optB86b-vdW on r²SCAN geometries gives Ni diffusion via vacancies in TiSi (space group No. 62) (Ti-site substitution plus Ti vacancy, b < c < a cell convention, element-rich limits at the elemental phases or spontaneous vacancy onset, ignoring other compounds) (remark: the same calculation in r2SCAN missed its lab check; diffusion in real samples may be far faster) a diffusion activation energy at the equilibrium vacancy concentration under Ti-rich conditions of 6.04 eV and a diffusion activation energy at the equilibrium vacancy concentration under Si-rich conditions of 4.49 eV.

RPBE on r²SCAN geometries gives Sb migration by the vacancy mechanism in NbSi2 (space group P6222) (on Si's site, paired with a vacancy of Si, rich limits set by the pure elements or spontaneous vacancies, ignoring other compounds) (remark: the same calculation in r2SCAN missed its lab check; diffusion in real samples may be far faster) a diffusion activation energy at the equilibrium vacancy concentration under Nb-rich conditions of 2.01 eV and a diffusion activation energy at the equilibrium vacancy concentration under Si-rich conditions of 2.80 eV.

PBEsol on r²SCAN geometries predicts that Ca diffusion via vacancies in Ti (space group No. 194) (substitutional on the Ti site, paired with V_Ti) (remark: the same calculation in r2SCAN missed its lab check on differences between solutes; a structure wasn't relaxed in its final electronic state) has a diffusion activation energy at the equilibrium vacancy concentration of 2.44 eV and an activation energy of diffusion at a fixed vacancy concentration of 0.22 eV.

optB86b-vdW on r²SCAN geometries gives Na diffusion via vacancies in TaC (space group No. 225) (at a Ta lattice site with a paired Ta vacancy, rich limits bounded by the pure elements or by spontaneously forming vacancies, no competing compounds included) (remark: the same calculation in r2SCAN missed its lab check; diffusion in real samples may be far faster) a diffusion activation energy at the equilibrium vacancy concentration under Ta-rich conditions of 8.58 eV and a diffusion activation energy at the equilibrium vacancy concentration under C-rich conditions of 7.99 eV.

optB86b-vdW on r²SCAN geometries predicts that Os diffusion via vacancies in ZrN (space group No. 225) (at a Zr lattice site with a paired Zr vacancy, rich limits bounded by the pure elements or by spontaneously forming vacancies, no competing compounds included) (remark: the same calculation in r2SCAN missed its lab check; a structure wasn't relaxed in its final electronic state; diffusion in real samples may be far faster) has a diffusion activation energy at the equilibrium vacancy concentration under Zr-rich conditions of 5.53 eV and a diffusion activation energy at the equilibrium vacancy concentration under N-rich conditions of 2.71 eV.

DFT-r2SCAN gives La diffusion via vacancies in HfC (space group No. 225) (at a Hf lattice site with a paired Hf vacancy, rich limits bounded by the pure elements or by spontaneously forming vacancies, no competing compounds included) (remark: this method missed its lab check; an upper bound; a lower path may be missing; diffusion in real samples may be far faster) a diffusion activation energy at the equilibrium vacancy concentration under Hf-rich conditions of 10.80 eV and a diffusion activation energy at the equilibrium vacancy concentration under C-rich conditions of 9.36 eV.

RPBE on r²SCAN geometries predicts that Sb diffusion via vacancies in Ta2AlC (space group No. 194) (substitutional on the Al site, paired with V_Al) (remark: the same calculation in r2SCAN missed its lab check; diffusion in real samples may be far faster) has an activation energy of diffusion with equilibrium vacancies, referenced to bulk Al of 2.96 eV.

PBEsol on r²SCAN geometries predicts that Mg diffusion via vacancies in MoN (space group No. 62) (Mo-site substitution plus Mo vacancy, b < c < a cell convention, element-rich limits at the elemental phases or spontaneous vacancy onset, ignoring other compounds) (remark: the same calculation in r2SCAN missed its lab check; the perfect host can distort, which makes this less sure; a structure wasn't relaxed in its final electronic state; diffusion in real samples may be far faster) has a diffusion activation energy at the equilibrium vacancy concentration under Mo-rich conditions of 4.01 eV and a diffusion activation energy at the equilibrium vacancy concentration under N-rich conditions of 2.94 eV.

DFT-r2SCAN predicts that Zn diffusion via vacancies in TiSi2 (space group No. 63) (on the Si site, paired with a V_Si, axes a < c < b, rich limits from the pure elements or spontaneous vacancy formation, competing phases ignored) (remark: this method missed its lab check; diffusion in real samples may be far faster) has a diffusion activation energy at the equilibrium vacancy concentration under Ti-rich conditions of 1.05 eV and a diffusion activation energy at the equilibrium vacancy concentration under Si-rich conditions of 1.75 eV.

DFT-r2SCAN gives Sc diffusion via vacancies in NiSi2 (space group No. 225) (initial Sc substitution on the Ni sublattice with an Ni vacancy, most stable pair places Sc on a Si site, chemical-potential bounds set by the pure elements or zero vacancy formation energy, no other compounds considered) (remark: this method missed its lab check; an upper bound; diffusion in real samples may be far faster) a diffusion activation energy at the equilibrium vacancy concentration under Ni-rich conditions of 3.57 eV and a diffusion activation energy at the equilibrium vacancy concentration under Si-rich conditions of 3.24 eV.

RPBE on r²SCAN geometries predicts that Fe diffusion via vacancies in V2AlC (space group No. 194) (substitutional on the Al site, paired with V_Al) (remark: the same calculation in r2SCAN missed its lab check; diffusion in real samples may be far faster) has an activation energy of diffusion with equilibrium vacancies, referenced to bulk Al of 3.60 eV.

PBEsol on r²SCAN geometries gives Fe migration by the vacancy mechanism in Ti2AlC (space group P63/mmc) (on Al's site, paired with a vacancy of Al) (remark: the same calculation in r2SCAN missed its lab check; diffusion in real samples may be far faster) an activation energy of diffusion with equilibrium vacancies, referenced to bulk Al of 3.75 eV.

PBEsol on r²SCAN geometries gives La diffusion via vacancies in W (space group No. 223) (substitutional on the W site, paired with V_W) (remark: the same calculation in r2SCAN missed its lab check on differences between solutes) a diffusion activation energy at the equilibrium vacancy concentration of 5.23 eV and an activation energy of diffusion at a fixed vacancy concentration of 1.48 eV.

PBEsol on r²SCAN geometries predicts that Ca migration by the vacancy mechanism in OsAl (space group Pm-3m) (on Os's site, paired with a vacancy of Os, rich limits set by the pure elements or spontaneous vacancies, ignoring other compounds) (remark: the same calculation in r2SCAN missed its lab check; an upper bound; diffusion in real samples may be far faster) has a diffusion activation energy at the equilibrium vacancy concentration under Os-rich conditions of 3.98 eV and a diffusion activation energy at the equilibrium vacancy concentration under Al-rich conditions of 3.27 eV.

PBEsol on r²SCAN geometries gives Al migration by the vacancy mechanism in RhAl (space group Pm-3m) (self-diffusion, rich limits set by the pure elements or spontaneous vacancies, ignoring other compounds) (remark: the same calculation in r2SCAN missed its lab check; diffusion in real samples may be far faster) a diffusion activation energy at the equilibrium vacancy concentration under Rh-rich conditions of 2.16 eV and a diffusion activation energy at the equilibrium vacancy concentration under Al-rich conditions of 4.10 eV.

optB86b-vdW on r²SCAN geometries predicts that In diffusion via vacancies in MoSi2 (space group No. 139) (at a Si lattice site with a paired Si vacancy, rich limits bounded by the pure elements or by spontaneously forming vacancies, no competing compounds included) (remark: the same calculation in r2SCAN missed its lab check; may not be converged with the cell's size; diffusion in real samples may be far faster) has a diffusion activation energy at the equilibrium vacancy concentration under Mo-rich conditions of 2.13 eV and a diffusion activation energy at the equilibrium vacancy concentration under Si-rich conditions of 2.82 eV.